{"compound": "antiperovskite ClNa3O", "system": "biaxial ε∥ = -2%, (111) plane", "method": "TASK", "hole mass (harmonic mean over directions) [m_e]": 3.182}
{"compound": "Al5GaP6", "space_group": "No. 8", "system": "biaxial ε∥ = +1%, (100) plane", "method": "GGA-PBEsol", "hole mass (harmonic mean over directions) [m_e]": 0.338, "energy relative to the unstrained cell [meV/atom]": 1.565, "mean in-plane stress, positive in tension [GPa]": 1.241}
{"compound": "Na6CdCl8", "space_group": "Fm-3m", "method": "DFT-LDA", "remark": "doubtful", "hole mass (harmonic mean over directions) [m_e]": 2.142}
{"compound": "ordered InGa0.5Al0.5S3", "space_group": "No. 187", "method": "GGA-PBE", "hole mass (harmonic mean over directions) [m_e]": 0.831}
{"compound": "MoWS4", "space_group": "P-6m2", "system": "+1.6% biaxial strain in the (0001) plane", "method": "GLLB-SC", "hole mass (harmonic mean over directions) [m_e]": 0.665}
{"compound": "Pb2ZrSnO6", "space_group": "Pmm2", "method": "GGA-PBEsol", "hole mass (harmonic mean over directions) [m_e]": 0.633}
{"compound": "TaVO5", "space_group": "Pm", "method": "PBE+U", "hole mass (harmonic mean over directions) [m_e]": 2.100}
{"compound": "ordered W0.5Mo0.5O3", "space_group": "No. 38", "system": "[010] axis strained by +3%, remaining dimensions unchanged", "method": "DFT-LDA", "remark": "doubtful", "hole mass (harmonic mean over directions) [m_e]": 1.633}
{"compound": "strontium bismuth tantalum oxide", "space_group": "No. 139", "system": "biaxial ε∥ = -1%, (001) plane", "method": "GGA-PBEsol", "hole mass (harmonic mean over directions) [m_e]": 1.559, "energy relative to the unstrained cell [meV/atom]": 3.131, "mean in-plane stress, positive in tension [GPa]": -3.589}
{"compound": "willemite-II trisilicon tetranitride", "space_group": "No. 220", "system": "shear strain of +1.12% between the [001] and [110] directions", "method": "GFN1-xTB (tight binding)", "remark": "doubtful", "hole mass (harmonic mean over directions) [m_e]": 2.342}
{"compound": "CuAu-ordered Ga0.5Al0.5As", "system": "uniaxially strained by -1.5% along [100]", "method": "DFT-LDA", "hole mass (harmonic mean over directions) [m_e]": 0.157, "energy relative to the unstrained cell [meV/atom]": 1.824, "uniaxial stress, positive in tension [GPa]": -1.776}
{"compound": "CuAu-ordered GaAs0.5P0.5", "space_group": "No. 115", "system": "biaxial ε∥ = -1.5%, (001) plane", "method": "PW91", "hole mass (harmonic mean over directions) [m_e]": 0.126, "energy relative to the unstrained cell [meV/atom]": 3.922, "mean in-plane stress, positive in tension [GPa]": -1.916}